We ran DFT-r2SCAN on HfMo₂Fe₉ in R3̄m, #166 and found that its Fe–Fe nearest-neighbor distance is 2.38 Å, its nearest-neighbour bond length d(Mo–Fe) is 2.74 Å and its nearest-neighbour bond length d(Hf–Fe) is 2.79 Å.

When AuGeTeO₆ in C2/c, #15 is calculated with DFT-r2SCAN, the nearest-neighbour bond length d(Ge–O) is 1.85 Å, the nearest-neighbour bond length d(Te–O) is 1.90 Å and the nearest-neighbour bond length d(Au–O) is 2.12 Å.

When Co₃MnS₄ in P4̄3m, #215 is calculated with DFT-r2SCAN, the nearest-neighbour bond length d(Mn–S) is 2.27 Å and the nearest-neighbour bond length d(Co–S) is 2.31 Å.

We ran DFT-r2SCAN on Mg₃Au₂In₃ in P6̄2m, #189 and found that its nearest-neighbour bond length d(Mg–Au) is 2.83 Å and its nearest-neighbour bond length d(Au–In) is 2.96 Å.

When Ag₅ZnF₈ in I4̄, #82 is calculated with DFT-r2SCAN, the nearest-neighbour bond length d(Zn–F) is 1.98 Å and the nearest-neighbour bond length d(Ag–F) is 2.13 Å.

When TlCu₂F₄ in C2/c, #15 is calculated with r²SCAN+U, the nearest-neighbour bond length d(Cu–F) is 1.90 Å and the nearest-neighbour bond length d(Tl–F) is 2.75 Å.

We ran DFT-r2SCAN on Sc₁₂GaAl₃ in P4/mmm, #123 and found that its nearest-neighbour bond length d(Sc–Ga) is 3.11 Å, its Sc–Sc nearest-neighbor distance is 3.11 Å and its nearest-neighbour bond length d(Sc–Al) is 3.13 Å.

When NaCoPaO4 in Imma is calculated with r²SCAN+U, the nearest-neighbour bond length d(Pa–O) is 2.11 Å, the nearest-neighbour bond length d(Co–O) is 2.15 Å and the nearest-neighbour bond length d(Na–O) is 2.21 Å.

We ran DFT-r2SCAN on Cs₃K₃HgF₈ in R3̄m, #166 and found that its nearest-neighbour bond length d(Hg–F) is 2.34 Å, its nearest-neighbour bond length d(K–F) is 2.67 Å and its nearest-neighbour bond length d(Cs–F) is 2.94 Å.

When SrEuW₄O₁₂ in Pmm2, #25 is calculated with r²SCAN+U, the nearest-neighbour bond length d(W–O) is 1.90 Å, the nearest-neighbour bond length d(Eu–O) is 2.74 Å and the nearest-neighbour bond length d(Sr–O) is 2.74 Å.

We ran r²SCAN+rVV10 on KTl₂TbBr₆ in R3, #146 and found that its nearest-neighbour bond length d(Tb–Br) is 2.79 Å, its nearest-neighbour bond length d(K–Br) is 3.13 Å and its nearest-neighbour bond length d(Tl–Br) is 3.26 Å.

When Sr₅ZnGa₂ in I4/mcm, #140 is calculated with DFT-r2SCAN, the Ga–Ga nearest-neighbor distance is 2.47 Å, the nearest-neighbour bond length d(Sr–Ga) is 3.38 Å and the nearest-neighbour bond length d(Sr–Zn) is 3.54 Å.